Calculated properties

F on O's site next to interstitial H in monoclinic HfO2 (space group P21/c) (charge -2, at a 4-fold site of O, C1 symmetry, local vibrational mode: the 3rd highest of 3) was studied in RPBE at r²SCAN's lattice, where its harmonic vibrational frequency equals 940 1/cm.

Interstitial H in quartz (O2Si) (space group P3_221) (charge -1, C1 symmetry, local vibrational mode: the highest of 3, mainly a stretch of Si-H) was studied in RPBE at r²SCAN's lattice, where its harmonic vibrational frequency equals 2057 1/cm.

Within rev-vdW-DF2, the band of the antisymmetric deformation of SiH3 bonded to Si (2 modes per cell) at the reacting site after the step SiH4(g) → SiH3* + H* (at the two atoms of one dimer (bare Si and bare Si)) on clean Si0.75Ge0.25(001)-2×1 (cell area 2.4 nm²) (remark: the product may have lower forms) is found to have an intensity-weighted centroid of the harmonic frequencies of 902 1/cm.

The band of the antisymmetric deformation of CH3 bonded to C (mixed with the scissor of CH2 bonded to C and N; 7 modes per cell) at the reacting site after the step Si-H* + Hf(NEtMe)4 → Si-Hf(NEtMe)3* + HNEtMe on H-terminated Si(111) (one H per surface Si atom) (cell area 1.2 nm²) was studied in rev-vdW-DF2 (remark: the product may have lower forms), where its intensity-weighted centroid of the harmonic frequencies equals 1430 1/cm.

As replacing N next to interstitial H in GaN (charge +1, Cs symmetry, local vibrational mode: the 3rd highest of 4, a bend or wag of H across its bond to N) was studied in PBEsol at r²SCAN's lattice, where its harmonic wavenumber for a supercell of 72 lattice sites with single-k-point sampling equals 785 1/cm.

The band of the bend of H bonded to two Si (mixed with the bend of SiH bonded to two Ge; the higher in wavenumber of 2 such; one mode per cell) at the reacting site after the step Cl* + H* → HCl(g) (with both atoms from the first of two neighbouring top atoms that aren't dimerised (SiH-Cl and SiH-H); each site atom also has an outer H) on otherwise H-covered Ge(001)-2×1, with its top layer of Si (cell area 2.6 nm²) was studied in PBEsol (remark: the product may have lower forms), where its harmonic frequency equals 724 1/cm.

Within PBEsol, the band of the skeletal bend at CH2 bonded to C and N (mixed with the antisymmetric Hf-N stretch of N bonded to two C and Hf; skeletal bend at N bonded to two C and Hf; one mode per cell) at the reacting site after the step N-H* + Hf(NEtMe)4 → N-Hf(NEtMe)3* + HNEtMe on NH2/H-terminated AlN(10-10) (one NH2 on each surface Al, one H on each surface N) (cell area 0.9 nm²) (remark: the product may have lower forms) is found to have a harmonic frequency of 401 1/cm.

Within r2SCAN, P on Si's site next to interstitial H in β-Si3N4 (space group P63/m) (charge 0, Cs symmetry, local vibrational mode: the highest of 3, mainly a stretch of N-H) is found to have a harmonic vibrational frequency of 3644 1/cm, a harmonic frequency with the defect's H replaced by D of 2658 1/cm and a harmonic LVM frequency for ¹⁵N instead of ¹⁴N at one nitrogen located 1.00 Å from the defect hydrogen of 3636 1/cm.